Task: estimate the DFT-PBEsol result for Re3MoO12 (#123) (in the unit cell of W3MoO12) (remark: doubtful).
Answer: electronic density of states near the Fermi level (within about 0.4 eV) 0.211 states/eV per atom

Task: estimate the DFT-r2SCAN result for TaNb3S8 (#187) (remark: doubtful).
Answer: electronic density of states near the Fermi level (within about 0.4 eV) 0.641 states/eV per atom

Task: estimate the DFT-PBE result for Co4Al3Fe (#229).
Answer: electronic density of states near the Fermi level (within about 0.4 eV) 0.482 states/eV per atom, spin polarization P close to the Fermi level 27.01 % and largest local magnetic moment (spin contribution) 2.675 μB

Task: estimate the revTPSS result for AuSb2 (#205).
Answer: electronic density of states near the Fermi level (within about 0.4 eV) 0.405 states/eV per atom

Task: estimate the DFT (LDA) result for hexagonal Mg2Ni (ε_[0001] = -1%, uniaxial).
Answer: electronic density of states near the Fermi level (within about 0.4 eV) 0.453 states/eV per atom, strain energy 0.680 meV atom⁻¹ and uniaxial normal stress (compression negative) -1.325 GPa

Q: What does DFT (LDA) give for Zr2Fe3Ga (#194) (+2.4% (10-10) biaxial strain)?
A: The electronic density of states near the Fermi level (within about 0.4 eV) is 0.799 states/eV per atom, the spin polarization P close to the Fermi level is 1.42 % and the largest local magnetic moment (spin contribution) is 1.495 μB.

Task: estimate the GFN1-xTB (tight binding) result for W3ReS8 (Pmm2) (+2.4% uniaxial strain along [001], other dimensions held) (remark: doubtful: it relaxed to a cell whose proportions differ from the given one's by over 8%).
Answer: electronic density of states near the Fermi level (within about 0.4 eV) 0.209 states/eV per atom, strain energy 4.377 meV atom⁻¹ and uniaxial normal stress (compression negative) 3.449 GPa

Q: What does DFT-r2SCAN give for Nb4TaVC2N4 (#8) (ε_[100] = -1%, uniaxial)?
A: The electronic density of states near the Fermi level (within about 0.4 eV) is 0.462 states/eV per atom, the strain energy is 1.657 meV atom⁻¹ and the uniaxial normal stress (compression negative) is -4.940 GPa.

Task: estimate the DFT-PBE result for Cs2LiOs2O6 (R-3).
Answer: electronic density of states near the Fermi level (within about 0.4 eV) 0.661 states/eV per atom, spin polarization P close to the Fermi level 5.24 % and largest local magnetic moment (spin contribution) 0.129 μB

Q: What does DFT-PBE give for CrFeCuGa (#99) (at p = 12 GPa)?
A: The electronic density of states near the Fermi level (within about 0.4 eV) is 0.811 states/eV per atom and the largest local magnetic moment (spin contribution) is 2.837 μB.

Task: estimate the DFT (LDA) result for NiO (#64) (in the unit cell of SnO).
Answer: electronic density of states near the Fermi level (within about 0.4 eV) 1.018 states/eV per atom, spin polarization P close to the Fermi level -90.67 % and largest local magnetic moment (spin contribution) 1.446 μB
Experiment gives unstrained NiO (Fm-3m) an ordered moment of 2 μB (for Ni, bulk).

Q: What does DFT-PBE give for VCrSe2 (#12) (+2% (001) biaxial strain)?
A: The electronic density of states near the Fermi level (within about 0.4 eV) is 0.622 states/eV per atom, the largest local magnetic moment (spin contribution) is 3.413 μB, the strain energy is 4.025 meV atom⁻¹ and the average in-plane normal stress (+ tensile, − compressive) is 1.837 GPa.